Ru_i in amorphous Sc<sub>2</sub>O<sub>3</sub>, charge q = +4, E<sub>F</sub> − E<sub>VBM</sub> = E<sub>g</sub>/2, mean of the per-cell minimum-energy sites by r2SCAN+rVV10 on r2SCAN geometries (remark: not checked against measurements; a learned potential made the glass) => solution energy relative to bulk Ru 3.68 eV, solution energy relative to a free ruthenium atom -2.99 eV
V2AlC (P63/mmc), W on Al's site by optB86b-vdW on r2SCAN geometries (remark: not checked against measurements) => solution energy of W relative to bulk W and bulk Al 1.34 eV
vitreous GeSe, one H2O molecule, energetically preferred site in one glass model, centered 1.11 Å from the nearest atom of the unperturbed network, closest approach O–Ge at 2.00 Å by rev-vdW-DF2 on r2SCAN+rVV10 geometries (remark: not checked against measurements; a learned potential made the glass) => E(host + dissolved gas) − E(host) − E(free gas) -0.26 eV
AuAl<sub>2</sub> (Fm-3m), Cd<sub>Au</sub> center by RPBE on r2SCAN geometries (remark: not checked against measurements) => solution energy of Cd relative to bulk Cd and bulk Au 2.22 eV
an extra Ag atom in organosilicate glass (SiCOH) with one methyl group to three Si, charge -1, Fermi level at mid-gap, mean over cells' lowest sites by PBEsol on r2SCAN geometries (remark: not checked against measurements; the glass is a bond-switching model) => solution energy relative to bulk Ag 4.17 eV, solution energy relative to a free silver atom 1.09 eV
Nb<sub>2</sub>N (P-31m), La<sub>Nb</sub> center by optB86b-vdW on r2SCAN geometries (remark: not checked against measurements) => solution energy of La relative to bulk La and bulk Nb 2.59 eV
Mo<sub>3</sub>Si (Pm-3n), S bound to the Si vacancy, S coordinated by 12 Mo, vacancy formation energy included, S from H<sub>2</sub>S releasing H<sub>2</sub>, removed Si referenced to elemental Si by PBEsol on rescaled r2SCAN geometries (remark: not checked against measurements) => solution energy E<sub>sol</sub> excluding zero-point energy 2.50 eV, solution energy with zero-point vibrational energy (ZPVE) evaluated at the r2SCAN level 2.40 eV
one Fe atom dissolved in the fluorosilicate dielectric (SiOF) with 7% F, charge q = +2, E<sub>F</sub> − E<sub>VBM</sub> = E<sub>g</sub>/2, mean of the per-cell minimum-energy sites by r2SCAN+rVV10 on r2SCAN geometries (remark: not checked against measurements; the glass is a bond-switching model) => solution energy relative to bulk Fe 3.64 eV, solution energy relative to a free iron atom -1.24 eV
Ta<sub>4</sub>N<sub>3</sub> (I4/mmm), Rh<sub>Ta</sub> center, vacancy-ordered rock-salt structure, lowest-energy inequivalent site by r²SCAN (remark: not checked against measurements; the ideal crystal is unstable in this method) => solution energy of Rh relative to bulk Rh and bulk Ta 1.67 eV
HfB<sub>2</sub> (P6/mmm), Li<sub>i</sub> center by PBEsol on r2SCAN geometries (remark: not checked against measurements; may not be converged with the cell's size) => solution energy of Li relative to bulk Li 6.62 eV
an extra Co atom in amorphous La2O3, charge +3, Fermi level at mid-gap, mean over cells' lowest sites by PBEsol on r2SCAN geometries (remark: not checked against measurements; a learned potential made the glass; charge or spin leaves the guest in some cells; the glass settled further in some cells; this method may prefer other sites) => solution energy relative to bulk Co 2.30 eV, solution energy relative to a free cobalt atom -3.52 eV
NiSi<sub>2</sub> (Fm-3m), N bound to the Ni vacancy, Ni vacancy creation plus N insertion beside 3 Si, chemical potentials set by N<sub>2</sub> gas and pure nickel by r²SCAN (remark: not checked against measurements) => solution energy E<sub>sol</sub> excluding zero-point energy 2.82 eV, dissolution energy including zero-point vibrational energy 2.85 eV
an extra Ni atom in amorphous In2O3, charge -1, Fermi level at mid-gap, mean over cells' lowest sites by r2SCAN+rVV10 on r2SCAN geometries (remark: not checked against measurements; a learned potential made the glass; charge or spin leaves the guest in some cells) => solution energy relative to bulk Ni 0.77 eV, solution energy relative to a free nickel atom -4.08 eV
vitreous GeSe<sub>2</sub>, one CO molecule, energetically preferred site in one glass model, centered 1.74 Å from the nearest atom of the unperturbed network, closest approach C–Se at 3.22 Å by rev-vdW-DF2 on r2SCAN+rVV10 geometries (remark: not checked against measurements; a learned potential made the glass; counted from a lower form of the glass) => E(host + dissolved gas) − E(host) − E(free gas) -0.29 eV
Ni<sub>2</sub>Si (Pnma), Cd<sub>Ni</sub> center, most stable of the symmetry-inequivalent sites by r²SCAN (remark: not checked against measurements) => solution energy of Cd relative to bulk Cd and bulk Ni 2.71 eV
an extra W atom in hydrogenated amorphous silicon carbonitride (SiCN:H) with 39% H, charge +1, Fermi level at mid-gap, mean over cells' lowest sites by HSE06 on r2SCAN geometries (remark: not checked against measurements; the glass is a bond-switching model) => solution energy relative to a free tungsten atom -3.20 eV
Ni_i in amorphous La<sub>2</sub>Hf<sub>2</sub>O<sub>7</sub>, charge q = +1, E<sub>F</sub> − E<sub>VBM</sub> = E<sub>g</sub>/2, mean of the per-cell minimum-energy sites by HSE06 on r2SCAN geometries (remark: not checked against measurements; a learned potential made the glass) => solution energy relative to a free nickel atom -3.04 eV
Nb<sub>4</sub>N<sub>3</sub> (I4/mmm), Ag<sub>Nb</sub> center, most favorable crystallographically distinct site, rich conditions limited only by the pure elements or spontaneous vacancies, no other intermetallics or compounds included by PBEsol on r2SCAN geometries (remark: not checked against measurements) => defect formation energy of dissolved Ag, Nb-rich chemical potentials, bulk Ag reference 3.62 eV, defect formation energy of dissolved Ag, N-rich chemical potentials, bulk Ag reference 1.59 eV
TiAlN<sub>2</sub> (I4<sub>1</sub>/amd), Nb<sub>i</sub> center, alloy with ordered site occupancies by optB86b-vdW on r2SCAN geometries (remark: not checked against measurements; it pushes an atom of Al off its site) => solution energy of Nb relative to bulk Nb 8.30 eV
Ti<sub>2</sub>AlN (P6<sub>3</sub>/mmc), Ir<sub>Al</sub> center by optB86b-vdW on r2SCAN geometries (remark: not checked against measurements) => solution energy of Ir relative to bulk Ir and bulk Al -0.21 eV
Pd<sub>2</sub>Si (P-62m), Mg<sub>Si</sub> center, most stable of the symmetry-inequivalent sites by optB86b-vdW on r2SCAN geometries (remark: not checked against measurements) => solution energy of Mg relative to bulk Mg and bulk Si 0.24 eV
ZrC (Fm-3m), F<sub>i</sub> center, most stable configuration, F on the site of a displaced C atom, 6 Zr and 1 C neighboring F, host C left off lattice positions, F from HF with H<sub>2</sub> evolution by r²SCAN (remark: not checked against measurements) => solution energy E<sub>sol</sub> excluding zero-point energy 1.91 eV, dissolution energy including zero-point vibrational energy 1.85 eV
RhAl (Pm-3m), vanadium at the rhodium position, Δμ<sub>i</sub> ≤ 0 and vacancy E<sub>f</sub> ≥ 0 as the only bounds on the rich limits, no limits from other compounds by PBEsol on r2SCAN geometries (remark: not checked against measurements) => defect formation energy of dissolved V, Rh-rich chemical potentials, bulk V reference 2.23 eV, defect formation energy of dissolved V, Al-rich chemical potentials, bulk V reference 0.29 eV
vitreous WO<sub>3</sub>, one H2 molecule, energetically preferred site in one glass model, centered 2.74 Å from the nearest atom of the unperturbed network, closest approach H–O at 2.68 Å by r2SCAN on r2SCAN+rVV10 geometries (remark: not checked against measurements; a learned potential made the glass; its cells are open ones, with large voids) => E(host + dissolved gas) − E(host) − E(free gas) -0.08 eV